Computed values

tetragonal ordered Mg₀.₅Zn₀.₅La₂ (P4/mmm, tetragonal), neutral Zn-site vacancy, 24-atom cell / LDA / mean density of states in a window of roughly ±0.4 eV centred on E_F: 1.212 states/eV per atom